r²SCAN run on Σ33 (441)[1-10] symmetric tilt grain boundary in fcc Au finished: nearest-neighbour Au–Au spacing (minimum) = 2.68 Å